Compound & Space group & Case & Functional & Cell volume per atom [Å³ per atom] \\
\hline
tetragonal NiPtCo$_2$ & #123 & -2.4% biaxial strain parallel to (001) & PET-OMat-S (machine-learned potential) & 11.8 \\